Relaxed structures from a DFT study of a Si dangling bond (backed by three Si) near the interface of SiO2 on Si0.75Ge0.25(001) strained to Si

They can include metastable forms and reference structures, such as a clean host or a free molecule. Learned potentials proposed many of the starting structures, and made any amorphous part.

A reaction's end (Ge20H9NO69Si113), relaxed in r2SCAN:
212
Lattice="10.8886 0 0 0 10.8886 0 0.5327 0.1803 30.2467" pbc="T T T"
O 2.826 8.188 0.153
O 8.359 2.681 0.253
Si 4.435 4.108 0.62
Si 1.678 7.084 0.607
Si 3.95 9.316 0.617
Si 1.337 1.351 0.784
Si 7.268 1.54 0.751
Si 7.5 7.391 0.77
Si 9.197 9.13 0.809
Si 9.476 3.735 0.869
Si 2.836 5.396 1.846
Si 5.601 8.201 1.934
Si 2.858 0.036 1.986
Si 5.711 2.763 2.043
Si 8.358 5.517 1.958
Si 0.138 8.193 1.996
Si 8.297 10.853 2.132
Si 0.047 2.593 2.259
Si 4.245 1.404 3.332
Si 1.521 4.073 3.342
Si 4.226 6.766 3.255
Si 7.028 4.143 3.392
Si 9.723 6.797 3.386
Si 6.858 9.541 3.422
Si 1.504 9.551 3.363
Si 9.613 1.259 3.573
Si 2.898 2.755 4.719
Ge 5.556 5.437 4.739
Si 2.898 8.162 4.663
Si 8.312 8.178 4.716
Si 8.319 2.757 4.804
Ge 0.16 5.412 4.78
Ge 5.525 10.909 4.803
Ge 0.145 10.802 4.864
Ge 1.556 6.836 6.143
Ge 6.958 6.831 6.149
Ge 1.537 1.392 6.159
Ge 6.941 1.407 6.194
Si 4.211 4.075 6.161
Si 9.678 4.059 6.193
Si 4.17 9.496 6.15
Si 9.623 9.463 6.204
Si 2.886 5.442 7.546
Si 8.316 5.427 7.531
Si 11.018 8.146 7.545
Si 5.559 8.188 7.533
Si 2.856 10.868 7.54
Si 0.141 2.721 7.566
Si 5.557 2.754 7.562
Si 8.307 10.881 7.555
Si 4.193 1.377 8.88
Si 9.651 1.366 8.924
Si 1.527 4.067 8.9
Si 6.96 4.081 8.908
Si 4.217 6.827 8.916
Si 9.662 6.786 8.892
Si 1.487 9.513 8.896
Si 6.928 9.531 8.901
Si 8.305 8.159 10.227
Si 2.889 2.735 10.278
Si 8.309 2.742 10.298
Ge 5.582 5.436 10.298
Ge 11.013 5.397 10.278
Si 2.859 8.197 10.279
Ge 5.534 10.906 10.275
Ge 11.004 10.858 10.304
Ge 1.538 1.371 11.688
Ge 6.897 1.414 11.707
Si 4.225 4.066 11.698
Si 9.662 4.06 11.71
Ge 1.52 6.791 11.677
Ge 6.983 6.83 11.703
Si 9.601 9.473 11.651
Si 4.171 9.565 11.687
Si 10.941 8.104 13.009
Si 5.559 8.234 13
Si 8.227 10.822 12.991
Si 11.041 2.716 13.055
Si 2.916 5.43 13.07
Si 8.339 5.428 13.101
Si 2.863 10.902 13.139
Si 5.54 2.779 13.166
Si 9.605 1.289 14.257
Si 1.421 9.431 14.319
Si 1.556 4.058 14.409
Si 4.269 6.885 14.373
Si 6.878 9.528 14.431
Si 6.976 4.134 14.506
Si 9.648 6.804 14.498
Si 4.186 1.417 14.566
Si 10.897 10.752 15.59
Si 8.369 2.651 15.706
Si 2.806 8.158 15.702
Ge 11.092 5.418 15.812
Ge 5.769 5.741 15.842
Si 8.269 8.22 15.802
Si 3.025 2.975 15.945
Ge 5.577 10.912 15.911
O 1.072 0.89 16.301
Si 10.073 3.629 16.971
Si 4.207 4.603 17.081
Si 1.815 6.576 17.122
Si 3.955 9.605 17.103
Si 9.416 9.756 17.094
Si 7.294 1.158 17.157
Si 0.802 2.02 17.433
O 2.313 2.63 17.445
Ge 6.936 7.181 17.495
O 3.028 5.607 17.65
O 8.367 10.903 17.653
H 3.022 10.533 17.802
O 5.013 3.974 18.347
H 9.656 3.994 18.337
O 1.105 7.217 18.438
O 9.992 8.967 18.412
O 6.793 2.001 18.46
Si 5.339 8.564 18.623
O 11.167 1.245 18.752
Si 6.314 3.405 19.11
O 7.548 4.467 19.128
O 9.591 6.419 19.183
Si 10.63 7.676 19.167
Si 8.007 6.023 19.357
O 5.924 9.87 19.453
O 4.774 7.535 19.78
Si 10.906 1.281 20.343
O 5.834 3.122 20.61
O 9.322 1.229 20.733
O 11.044 8.158 20.654
O 0.666 2.65 20.873
O 7.713 6.336 20.929
Si 5.628 10.435 20.95
O 0.696 10.816 20.932
O 4.627 0.812 21.009
O 3.247 3.014 21.246
Si 4.576 7.687 21.39
Si 4.698 2.365 21.468
O 1.564 5.013 21.646
Si 10.939 9.478 21.585
O 7.03 10.927 21.557
O 3.047 7.292 21.736
Si 8.586 0.281 21.837
Si 1.765 3.391 21.788
O 4.932 9.225 21.783
O 9.358 9.748 21.84
O 5.537 6.708 22.233
Si 7.032 6.107 22.389
Si 2.312 6.116 22.568
O 6.959 4.536 22.802
O 5.19 2.532 23.006
O 0.827 9.229 22.97
O 8.714 0.964 23.288
O 1.492 2.851 23.285
O 3.439 5.265 23.358
O 7.804 6.876 23.56
O 1.339 6.762 23.682
Si 6.193 3.527 23.81
H 1.956 3.245 24.031
Si 0.649 8.147 24.154
O 9.981 7.878 24.368
Si 8.046 1.238 24.725
O 7.219 2.624 24.67
O 5.342 4.405 24.875
Si 3.905 5.129 24.887
Si 8.606 7.271 24.926
O 7.052 10.895 25.13
O 1.308 8.737 25.497
O 2.759 4.18 25.552
O 3.998 6.584 25.572
O 7.667 8.386 25.635
O 9.285 1.401 25.762
O 8.797 5.871 25.753
O 5.244 8.941 25.991
Si 6.728 9.608 26.071
H 2.901 10.613 26.104
O 0.735 2.695 26.393
Si 4.454 7.685 26.669
H 9.805 9.261 26.704
Si 2.139 9.495 26.662
Si 2.034 3.546 26.849
Si 10.12 2.244 26.857
N 9.729 8.327 27.091
O 9.293 3.606 27.165
Si 8.957 5.198 27.212
O 3.13 8.367 27.315
O 3.109 2.591 27.591
O 5.245 4.181 27.628
H 10.606 8.139 27.553
O 6.91 10.168 27.604
O 1.652 4.769 27.827
O 5.356 6.875 27.759
H 9.047 8.398 27.837
O 1.121 10.075 27.785
O 5.403 1.461 27.945
O 7.563 5.402 28.001
O 10.313 1.235 28.118
O 10.161 5.902 28.056
Si 4.577 2.822 28.232
Si 5.986 5.476 28.3
Si 6.167 0.231 28.693
Si 0.609 5.457 28.845
Si 11.065 10.872 28.831
O 1.373 6.708 29.538
O 9.997 9.85 29.508
O 5.106 10.205 29.517
H 7.754 7.341 29.577
O 7.246 0.91 29.687
O 4.481 3.103 29.825
O 11.035 4.358 29.925
O 5.759 5.384 29.912
O 1.058 0.489 30.069
H 2.425 2.568 30.159

A reaction's end (Ge20H9NO69Si113), relaxed in r2SCAN:
212
Lattice="10.8886 0 0 0 10.8886 0 0.5327 0.1803 30.2467" pbc="T T T"
O 8.32 2.737 0.238
O 2.829 8.232 0.151
Si 4.422 4.139 0.606
Si 1.685 7.107 0.557
Si 1.271 1.33 0.699
Si 3.925 9.369 0.654
Si 7.26 1.587 0.775
Si 9.406 3.837 0.828
Si 7.371 7.528 0.841
Si 9.143 9.186 0.865
Si 2.836 5.448 1.837
Si 8.259 5.577 1.946
Si 2.81 0.094 1.969
Si 5.673 2.79 2.042
Si 0.112 8.21 1.957
Si 5.524 8.283 2.048
Si 8.292 0.044 2.166
Si 10.916 2.664 2.161
Si 4.211 1.437 3.331
Si 1.502 4.109 3.304
Si 4.18 6.801 3.301
Si 1.473 9.573 3.336
Si 6.987 4.178 3.392
Si 9.68 6.831 3.356
Si 6.847 9.62 3.462
Si 9.628 1.35 3.554
Si 2.868 2.796 4.708
Ge 0.126 5.442 4.747
Si 2.854 8.204 4.679
Si 8.297 8.22 4.715
Ge 5.493 0.077 4.828
Si 8.301 2.807 4.8
Ge 5.529 5.468 4.756
Ge 0.129 10.847 4.839
Ge 1.51 6.865 6.137
Ge 6.943 6.869 6.148
Ge 1.52 1.422 6.152
Ge 6.924 1.459 6.199
Si 4.179 4.108 6.165
Si 9.659 4.101 6.191
Si 4.145 9.532 6.158
Si 9.606 9.512 6.194
Si 2.853 5.478 7.543
Si 8.299 5.466 7.533
Si 5.539 8.22 7.534
Si 10.99 8.186 7.543
Si 2.837 10.904 7.546
Si 5.536 2.796 7.568
Si 11.009 2.751 7.558
Si 8.285 10.918 7.552
Si 4.178 1.408 8.884
Si 9.633 1.397 8.922
Si 1.506 4.094 8.898
Si 6.943 4.118 8.912
Si 9.642 6.823 8.896
Si 4.196 6.857 8.913
Si 1.468 9.543 8.897
Si 6.91 9.562 8.9
Si 8.284 8.19 10.231
Si 2.872 2.764 10.28
Si 8.292 2.772 10.298
Ge 10.995 5.426 10.277
Ge 5.562 5.467 10.301
Si 2.842 8.225 10.281
Ge 5.517 10.933 10.277
Ge 10.984 10.885 10.306
Ge 1.524 1.394 11.689
Ge 6.885 1.438 11.709
Si 4.211 4.09 11.703
Si 9.648 4.085 11.712
Ge 1.507 6.813 11.678
Ge 6.967 6.856 11.707
Si 9.586 9.496 11.656
Si 4.158 9.589 11.69
Si 10.927 8.12 13.012
Si 5.547 8.258 13.007
Si 8.213 10.845 12.997
Si 11.028 2.737 13.058
Si 2.901 5.452 13.076
Si 8.325 5.451 13.104
Si 2.849 10.924 13.141
Si 5.529 2.8 13.168
Si 9.596 1.306 14.263
Si 1.409 9.446 14.318
Si 1.546 4.074 14.416
Si 4.26 6.904 14.378
Si 6.871 9.546 14.439
Si 6.97 4.15 14.511
Si 9.64 6.816 14.507
Si 4.178 1.436 14.567
Si 10.889 10.766 15.592
Si 8.364 2.666 15.717
Si 2.792 8.173 15.703
Ge 11.08 5.423 15.828
Ge 5.762 5.754 15.846
Si 8.267 8.237 15.812
Si 3.019 2.99 15.948
Ge 5.568 10.931 15.916
O 1.073 0.907 16.288
Si 10.072 3.625 16.997
Si 4.2 4.618 17.086
Si 1.806 6.589 17.125
Si 3.944 9.621 17.1
Si 9.414 9.772 17.109
Si 7.287 1.173 17.164
Si 0.811 2.012 17.445
O 2.315 2.636 17.451
Ge 6.934 7.189 17.5
O 3.02 5.622 17.654
O 8.361 10.919 17.662
H 3.017 10.541 17.816
O 5.006 3.991 18.355
H 9.651 3.99 18.362
O 1.099 7.233 18.442
O 9.986 8.983 18.433
O 6.787 2.017 18.468
Si 5.329 8.564 18.606
O 11.215 1.194 18.756
Si 6.306 3.42 19.116
O 7.539 4.484 19.147
O 9.585 6.429 19.19
Si 10.626 7.685 19.177
Si 8.004 6.036 19.379
O 5.924 9.858 19.447
O 4.753 7.53 19.756
Si 10.926 1.231 20.343
O 5.83 3.138 20.619
O 9.332 1.168 20.69
O 11.04 8.139 20.673
O 0.669 2.606 20.877
Si 5.634 10.412 20.947
O 4.651 0.8 21.012
O 7.742 6.331 20.969
O 0.707 10.779 20.978
O 3.251 2.967 21.274
Si 4.559 7.67 21.364
Si 4.716 2.351 21.478
O 1.578 4.975 21.608
Si 10.939 9.443 21.625
O 7.04 10.884 21.557
O 3.033 7.272 21.718
Si 8.593 0.256 21.821
Si 1.764 3.356 21.789
O 4.927 9.201 21.772
O 9.359 9.72 21.878
O 5.513 6.669 22.192
Si 7.012 6.115 22.405
Si 2.323 6.072 22.536
O 6.998 4.559 22.881
O 5.237 2.514 23.006
O 0.795 9.165 23.024
O 8.726 0.999 23.241
O 1.466 2.851 23.292
O 3.465 5.226 23.317
O 7.697 6.99 23.587
O 1.339 6.685 23.655
Si 6.221 3.497 23.843
H 1.915 3.263 24.038
Si 0.67 8.054 24.189
O 10.019 7.749 24.486
Si 8.111 1.204 24.71
O 7.228 2.565 24.701
O 5.333 4.355 24.892
Si 3.915 5.116 24.855
Si 8.583 7.209 24.922
O 7.212 10.789 25.124
O 2.735 4.223 25.531
O 4.039 6.588 25.497
O 1.367 8.592 25.526
O 9.375 1.382 25.703
O 8.721 5.782 25.691
O 7.96 8.344 25.917
O 5.444 8.834 25.928
Si 6.892 9.553 26.131
H 2.781 10.593 26.166
O 0.834 2.608 26.383
Si 4.559 7.642 26.611
Si 2.133 9.393 26.704
Si 10.212 2.174 26.829
Si 2.108 3.496 26.832
O 9.411 3.55 27.138
Si 9.05 5.132 27.141
O 3.272 8.368 27.284
O 3.254 2.569 27.478
O 6.946 10.176 27.636
O 5.415 4.157 27.657
O 10.358 5.939 27.71
O 5.444 6.793 27.675
O 1.061 9.847 27.839
O 1.735 4.633 27.905
O 5.472 1.465 28.002
O 7.725 5.311 28.043
O 10.367 1.137 28.071
Si 4.659 2.842 28.23
Si 6.143 5.471 28.329
Si 6.213 0.229 28.737
Si 0.662 5.495 28.738
H 8.119 8.014 28.741
Si 11.025 10.743 28.827
H 6.564 8.2 29.228
O 1.51 6.695 29.431
H 10.048 7.39 29.409
N 7.431 7.726 29.425
O 9.894 9.786 29.502
O 5.152 10.188 29.548
O 7.29 0.889 29.735
O 4.417 3.16 29.805
O 10.858 4.547 29.836
O 5.818 5.379 29.926
H 2.333 2.462 29.962
H 9.915 6.997 30.025
O 0.998 0.369 30.086

A reaction's end (Ge20H9NO69Si113), relaxed in r2SCAN:
212
Lattice="10.8886 0 0 0 10.8886 0 0.5327 0.1803 30.2467" pbc="T T T"
O 2.785 8.187 0.159
O 8.282 2.674 0.259
H 2.136 2.726 0.486
Si 4.426 4.074 0.576
Si 1.646 7.066 0.6
Si 3.914 9.31 0.629
Si 1.424 1.483 0.804
Si 7.235 1.508 0.794
Si 9.374 3.769 0.844
Si 7.463 7.46 0.781
Si 9.244 9.184 0.847
Si 2.812 5.365 1.815
Si 2.796 0.012 2.002
Si 5.654 2.733 2.05
Si 8.272 5.539 1.96
Si 0.104 8.138 2.03
Si 5.555 8.207 1.973
Si 10.833 2.584 2.212
Si 8.248 10.83 2.195
Si 4.188 1.382 3.347
Si 1.46 4.046 3.307
Si 4.17 6.752 3.256
Si 6.96 4.139 3.393
Si 9.66 6.769 3.407
Si 1.451 9.526 3.378
Si 6.796 9.534 3.469
Si 9.553 1.272 3.589
Si 2.836 2.744 4.712
Ge 5.495 5.428 4.747
Si 2.849 8.144 4.675
Si 8.261 8.164 4.736
Si 8.259 2.764 4.816
Ge 0.115 5.381 4.776
Ge 5.467 10.906 4.836
Ge 0.093 10.802 4.864
Ge 1.501 6.816 6.145
Ge 1.49 1.379 6.165
Ge 6.891 1.406 6.21
Si 9.63 4.047 6.205
Si 4.151 4.061 6.162
Ge 6.907 6.813 6.161
Si 4.118 9.478 6.167
Si 9.575 9.459 6.21
Si 8.269 5.415 7.542
Si 10.969 8.135 7.548
Si 5.512 8.172 7.545
Si 5.502 2.748 7.571
Si 10.982 2.703 7.573
Si 2.834 5.428 7.552
Si 2.807 10.854 7.55
Si 8.259 10.872 7.563
Si 4.146 1.363 8.888
Si 9.605 1.351 8.933
Si 1.479 4.051 8.906
Si 6.912 4.068 8.916
Si 4.169 6.811 8.923
Si 9.615 6.776 8.899
Si 1.439 9.497 8.904
Si 6.882 9.517 8.908
Si 8.259 8.147 10.235
Si 2.843 2.72 10.285
Si 8.264 2.728 10.303
Ge 5.537 5.423 10.306
Ge 10.967 5.384 10.282
Si 2.815 8.182 10.285
Ge 10.958 10.841 10.314
Ge 5.489 10.893 10.281
Ge 1.495 1.354 11.695
Ge 6.857 1.398 11.712
Si 4.183 4.049 11.705
Si 9.619 4.045 11.715
Ge 1.477 6.774 11.68
Ge 6.941 6.815 11.71
Si 9.558 9.456 11.661
Si 4.129 9.55 11.692
Si 10.899 8.082 13.014
Si 5.52 8.221 13.006
Si 8.187 10.809 12.999
Si 10.999 2.701 13.062
Si 2.873 5.414 13.074
Si 8.299 5.413 13.107
Si 2.822 10.886 13.144
Si 5.503 2.763 13.17
Si 9.567 1.272 14.268
Si 1.378 9.412 14.319
Si 1.515 4.043 14.415
Si 4.229 6.869 14.374
Si 6.842 9.513 14.437
Si 6.942 4.114 14.513
Si 9.613 6.781 14.508
Si 4.151 1.401 14.566
Si 10.863 10.735 15.596
Si 8.335 2.633 15.721
Si 2.762 8.138 15.7
Ge 11.053 5.393 15.831
Ge 5.733 5.726 15.839
Si 8.242 8.208 15.805
Si 2.995 2.961 15.939
Ge 5.54 10.898 15.915
O 1.05 0.869 16.298
Si 10.047 3.593 16.995
Si 4.172 4.59 17.078
Si 1.779 6.559 17.13
Si 3.911 9.588 17.092
Si 9.386 9.741 17.107
Si 7.258 1.138 17.166
Si 0.791 1.988 17.442
O 2.296 2.61 17.443
Ge 6.904 7.165 17.484
O 2.994 5.59 17.655
O 8.333 10.885 17.664
H 2.987 10.507 17.813
O 4.979 3.954 18.341
H 9.638 3.954 18.364
O 1.078 7.206 18.45
O 9.962 8.956 18.432
O 6.756 1.979 18.473
Si 5.3 8.54 18.597
O 11.203 1.194 18.768
Si 6.281 3.393 19.104
O 7.517 4.453 19.115
O 9.562 6.402 19.181
Si 10.602 7.659 19.178
Si 7.977 6.008 19.342
O 5.883 9.848 19.428
O 4.734 7.512 19.756
Si 10.903 1.226 20.35
O 5.805 3.134 20.612
O 9.306 1.161 20.681
O 11.008 8.122 20.676
O 0.64 2.596 20.908
O 7.688 6.313 20.922
Si 5.595 10.411 20.923
O 4.615 0.803 20.992
O 0.678 10.767 20.976
O 3.223 2.981 21.269
Si 4.531 7.671 21.36
Si 4.684 2.351 21.466
O 7.006 10.877 21.527
O 1.539 4.976 21.647
Si 10.907 9.432 21.621
O 3.005 7.27 21.711
Si 8.557 0.246 21.802
Si 1.74 3.355 21.808
O 4.884 9.208 21.756
O 9.326 9.711 21.869
O 5.496 6.692 22.204
Si 6.989 6.105 22.369
Si 2.299 6.083 22.551
O 6.956 4.553 22.847
O 5.203 2.507 22.996
O 0.765 9.172 23.022
O 8.675 0.988 23.221
O 1.472 2.843 23.316
O 3.452 5.249 23.325
O 7.74 6.959 23.521
O 1.342 6.714 23.686
Si 6.187 3.5 23.821
H 1.892 3.287 24.059
Si 0.661 8.083 24.207
O 10.016 7.763 24.52
Si 8.088 1.228 24.694
O 7.207 2.587 24.68
O 5.31 4.359 24.877
Si 3.91 5.149 24.861
Si 8.564 7.215 24.882
O 7.18 10.837 25.156
O 4.074 6.614 25.506
O 1.343 8.653 25.544
O 9.382 1.43 25.641
O 2.714 4.306 25.563
O 8.695 5.814 25.701
O 7.874 8.355 25.808
O 5.389 8.887 25.954
Si 6.854 9.572 26.12
H 2.885 10.585 26.1
O 0.787 2.745 26.376
Si 4.551 7.666 26.641
Si 2.174 9.446 26.687
Si 10.175 2.243 26.783
Si 2.098 3.561 26.858
O 9.283 3.559 27.112
Si 9.002 5.149 27.147
O 3.243 8.365 27.3
O 3.248 2.59 27.438
O 5.432 4.132 27.589
O 10.332 5.876 27.75
O 5.446 6.822 27.71
O 6.957 10.125 27.655
H 10.275 8.34 27.831
O 1.143 9.991 27.822
O 5.474 1.411 27.908
O 10.352 1.208 28.007
O 1.766 4.665 27.982
H 8.786 7.7 27.992
O 7.696 5.43 28.065
Si 4.681 2.798 28.155
H 8.997 9.282 28.208
Si 6.093 5.447 28.299
N 9.423 8.38 28.376
Si 6.175 0.191 28.72
Si 0.621 5.463 28.795
Si 11.301 11.056 28.813
O 1.351 6.715 29.514
O 5.081 10.184 29.519
O 1.536 1.006 29.604
O 7.238 0.849 29.736
O 4.526 3.082 29.737
H 7.518 7.352 29.666
O 10.837 4.452 29.848
O 5.789 5.35 29.896
O 10.368 10.297 29.869

A reaction's end (Ge20H9NO69Si113), relaxed in r2SCAN:
212
Lattice="10.8886 0 0 0 10.8886 0 0.5327 0.1803 30.2467" pbc="T T T"
O 8.312 2.738 0.238
O 2.704 8.317 0.206
Si 4.418 4.108 0.563
Si 1.618 7.133 0.598
Si 7.237 1.587 0.747
Si 3.895 9.377 0.685
Si 1.292 1.346 0.751
Si 9.418 3.809 0.845
Si 7.515 7.509 0.817
Si 9.211 9.211 0.884
Si 2.829 5.439 1.798
Si 2.811 0.095 2.024
Si 5.677 2.801 2.039
Si 8.309 5.572 1.97
Si 0.113 8.215 2.039
Si 5.566 8.256 1.973
Si 8.276 0.042 2.152
Si 10.897 2.637 2.2
Si 4.219 1.449 3.348
Si 1.504 4.104 3.298
Si 4.195 6.801 3.258
Si 6.99 4.185 3.395
Si 9.686 6.824 3.41
Si 1.479 9.585 3.389
Si 6.841 9.591 3.44
Si 9.594 1.335 3.575
Si 2.866 2.8 4.717
Ge 5.518 5.471 4.746
Si 2.873 8.191 4.678
Si 8.285 8.216 4.733
Ge 5.503 0.062 4.819
Si 8.288 2.807 4.814
Ge 0.145 5.431 4.771
Ge 0.107 10.847 4.866
Ge 1.529 6.86 6.149
Ge 1.511 1.426 6.16
Ge 6.919 1.446 6.207
Si 4.178 4.109 6.171
Si 9.659 4.094 6.2
Ge 6.928 6.862 6.156
Si 4.15 9.526 6.16
Si 9.596 9.502 6.216
Si 8.292 5.459 7.537
Si 5.533 8.215 7.546
Si 2.83 10.897 7.543
Si 11.004 2.746 7.573
Si 5.529 2.786 7.572
Si 2.858 5.472 7.56
Si 10.992 8.174 7.55
Si 8.279 10.912 7.568
Si 4.169 1.401 8.888
Si 9.628 1.39 8.936
Si 1.502 4.089 8.909
Si 6.937 4.108 8.916
Si 9.638 6.814 8.901
Si 4.193 6.852 8.929
Si 1.465 9.536 8.903
Si 6.904 9.555 8.913
Si 8.28 8.181 10.239
Si 2.865 2.755 10.288
Si 8.284 2.764 10.308
Ge 10.986 5.418 10.286
Ge 5.558 5.457 10.31
Si 2.835 8.218 10.292
Ge 5.506 10.926 10.285
Ge 10.98 10.875 10.314
Ge 1.517 1.385 11.698
Ge 6.874 1.429 11.716
Si 4.203 4.08 11.71
Si 9.641 4.077 11.722
Ge 1.497 6.804 11.687
Ge 6.962 6.846 11.715
Si 9.58 9.487 11.665
Si 4.149 9.582 11.701
Si 10.917 8.11 13.021
Si 5.538 8.247 13.014
Si 8.202 10.834 13.002
Si 11.019 2.727 13.067
Si 2.891 5.44 13.083
Si 8.317 5.441 13.114
Si 5.518 2.789 13.178
Si 2.84 10.915 13.152
Si 9.584 1.295 14.268
Si 1.399 9.436 14.326
Si 1.536 4.063 14.426
Si 4.249 6.893 14.384
Si 6.861 9.536 14.447
Si 6.959 4.139 14.518
Si 9.63 6.806 14.517
Si 4.166 1.425 14.579
Si 10.876 10.754 15.598
Si 8.352 2.654 15.722
Si 2.781 8.161 15.709
Ge 11.068 5.411 15.837
Si 8.256 8.226 15.82
Ge 5.748 5.741 15.852
Ge 5.556 10.918 15.925
Si 3.004 2.976 15.963
O 1.059 0.901 16.287
Si 10.056 3.615 17.004
Si 4.186 4.607 17.096
Si 1.793 6.578 17.134
Si 3.931 9.606 17.108
Si 9.402 9.761 17.118
Si 7.276 1.162 17.17
Si 0.791 1.998 17.451
O 2.297 2.621 17.465
Ge 6.92 7.176 17.505
O 3.008 5.613 17.664
O 8.348 10.907 17.671
H 3.004 10.527 17.823
O 4.994 3.985 18.366
H 9.629 3.978 18.368
O 9.971 8.971 18.444
O 6.777 2.01 18.472
O 1.086 7.224 18.45
Si 5.311 8.545 18.617
O 11.181 1.165 18.75
Si 6.29 3.407 19.127
O 7.52 4.473 19.174
O 9.571 6.413 19.192
Si 10.61 7.67 19.183
Si 7.988 6.028 19.384
O 5.897 9.839 19.464
O 4.742 7.503 19.763
Si 10.896 1.202 20.337
O 5.805 3.108 20.624
O 9.306 1.134 20.698
O 11.018 8.119 20.683
O 0.636 2.58 20.863
O 4.635 0.771 21.05
O 7.725 6.348 20.97
Si 5.612 10.38 20.969
O 0.69 10.757 20.973
O 3.221 2.934 21.27
Si 4.539 7.634 21.37
Si 4.69 2.33 21.489
O 1.535 4.947 21.572
Si 10.93 9.424 21.635
O 7.024 10.837 21.578
O 3.011 7.234 21.713
Si 8.574 0.23 21.84
Si 1.732 3.33 21.772
O 4.905 9.163 21.786
O 9.355 9.703 21.914
O 5.488 6.627 22.201
Si 7.001 6.101 22.404
Si 2.28 6.033 22.512
O 7.017 4.536 22.854
O 5.207 2.525 23.015
O 0.807 9.146 23.023
O 8.688 0.99 23.252
O 1.423 2.832 23.277
O 3.401 5.151 23.284
O 1.298 6.648 23.633
O 7.672 6.972 23.597
Si 6.215 3.505 23.829
H 1.905 3.206 24.02
Si 0.659 8.028 24.179
O 9.999 7.754 24.467
Si 8.077 1.201 24.722
O 7.197 2.565 24.708
O 5.346 4.421 24.847
Si 3.893 5.114 24.812
Si 8.571 7.21 24.921
O 7.189 10.788 25.16
O 3.958 6.627 25.367
O 1.355 8.541 25.527
O 2.783 4.196 25.562
O 9.345 1.388 25.708
O 8.74 5.783 25.692
O 7.951 8.339 25.921
O 5.432 8.814 25.887
Si 6.87 9.535 26.149
H 2.807 10.535 26.103
O 0.785 2.669 26.331
Si 4.534 7.611 26.519
Si 2.145 9.36 26.679
Si 10.197 2.18 26.817
Si 2.041 3.549 26.842
Si 9 5.115 27.142
O 9.395 3.55 27.154
O 3.279 8.325 27.264
O 5.427 6.648 27.47
O 3.074 2.561 27.592
O 5.28 4.021 27.552
O 6.887 10.133 27.665
O 1.628 4.758 27.826
O 1.095 9.859 27.811
O 5.354 1.38 27.916
O 10.182 5.982 27.868
O 10.399 1.143 28.05
O 7.608 5.221 27.963
Si 4.548 2.738 28.221
Si 6.01 5.322 28.18
Si 6.144 0.219 28.73
Si 0.574 5.534 28.777
Si 11.089 10.768 28.811
H 7.941 6.797 28.86
H 8.5 8.354 28.86
N 7.939 7.671 29.351
O 1.351 6.763 29.495
H 5.773 7.914 29.463
O 9.975 9.818 29.525
H 5.077 7.689 29.586
O 5.06 10.293 29.606
O 7.232 0.954 29.675
O 4.457 3.068 29.805
O 5.762 5.314 29.791
O 10.899 4.487 29.859
O 1.097 0.424 30.027
H 2.365 2.563 30.114
